DFT results

compound, case, functional, average DOS within approximately ±0.2 eV of the Fermi level [states/eV per atom]
(001) rock-salt lutetium bismuthide surface, film thickness 12.3 Å, r²SCAN, 0.087